Simulation summary

At the r2SCAN level, Te₂V₂O₉ (Fdd2) (remark: doubtful) shows a hole mass (harmonic mean over directions) of 2.712 m_e. According to HSE06@PBE, Ba₂ZrS₄ (I4/mmm) has a theoretical smallest direct gap of 1.886 eV. At the HSE06 level, vacancy-ordered double perovskite Cs₂PdI₆ (uniaxial strain ∥ [110]: +2%, transverse dimensions constant) shows a theoretical smallest direct gap of 0.576 eV. At the PBEsol level, MgCl₂ (Pnnm) shows a lowest optical phonon at the zone centre (negative if imaginary) of 56.43 cm⁻¹.